Simulation summary

PET-OMat-S (machine-learned potential) predicts that Sr3Mg2As4 (C2/m) has an incompressibility of 41 GPa. LDA predicts that Sr2PdZn (R3m) has a mean atomic volume of 30.7 Å^3/atom. PBEsol gives SrAl2S2Se2 (Cccm, #66) a CBM effective mass of 0.25 m₀. SevenNet-l3i5 (machine-learned potential) gives NbNi6Si (P-6m2, #187) an E_form of -0.29 eV atom⁻¹.